Calculated properties

[DFT-HSE06] ZnFePO5 (space group P-1, No. 2), V_O^{0} (site 4 of 5), 32-site supercell, all Δμ = 0 relative to the elemental phases (remark: doubtful: it includes the strain energy of another functional's geometry): ΔEf = 4.47 eV
[DFT-PBEsol] YAg4Al8 (space group C2/m, No. 12), Ag_Al^{0} (12-fold site), 26-site supercell, all Δμ = 0 relative to the elemental phases: ΔEf = -0.47 eV